Within r²SCAN, Cr₂FeO₆Sc (space group R3, no. 146) (remark: not the ground state) is found to have a highest spin magnetic moment among all atomic sites of 4.136 μ_B and a median optical transition energy of 6.160 eV. Hf6MnAsP (space group P-6) (spins alternating (0001) planes) was studied in optPBE-vdW (remark: doubtful), where its highest spin magnetic moment among all atomic sites equals 0.000 μ_B. AgCrF₅ (space group Immm, no. 71) (ferromagnetic (110) sheets with alternating magnetization) was studied in PBEsol, where its highest spin magnetic moment among all atomic sites equals 2.024 μ_B and its ΔE vs. ferromagnetic start equals -12.27 meV per Cr atom. Within MS0, F₆FeTl (space group R-3, no. 148) is found to have a highest spin magnetic moment among all atomic sites of 4.283 μ_B.